First-principles data

Co3Ir2Pt2 in C2/m
functional: r2SCAN meta-GGA
theoretical band gap: 0.00 eV

In6IrO12 in R-3
functional: HSE06 hybrid DFT
theoretical band gap: 1.88 eV